Q: What does r2SCAN+rVV10 give for a substitutional O impurity at the Se site (O_Se) in triclinic Ge4Se3S (space group #2) (alloy with ordered site occupancy, 2i crystallographic site with 3 adjacent germanium atoms, 2.56 Å away on average)?
A: The Bader charge of the O atom (defect charge 0) is -1.27 e.

Q: What does HSE06 on r2SCAN geometries give for a Zn atom (bonded to 5 O at 1.91 to 2.22 Å) in amorphous multicomponent oxide with In, Ga and Zn cations in a mole ratio of 3:2:1 (melt-quench model no. 7, without defects) (remark: such values missed their lab check; a learned potential made the glass)?
A: The quadrupole coupling C_Q of ⁶⁷Zn is 21.8 MHz.